DFT results

We ran r2SCAN on the (11-24)[1-100] symmetric tilt grain boundary in hcp Ti and found that its d_min(Ti-Ti) is 2.74 angstrom.